Computed values

diffusive transport of zinc in the bulk of molybdenum by RPBE (remark: the same calculation in r2SCAN missed its lab check) -> ΔE<sub>sub</sub> of Zn relative to the most stable Zn state there 0.00 eV, excess energy of the Zn_Mo–V_Mo defect complex over the most favorable Zn state there 2.59 eV
diffusion of Zn along the (11-22)[1-100] symmetric tilt GB in hcp Ru by DFT (r2SCAN) (remark: this method missed its lab check) -> ΔE<sub>sub</sub> of Zn relative to the most stable Zn state there 0.00 eV, excess energy of the Zn_Ru–V_Ru defect complex over the most favorable Zn state there 2.14 eV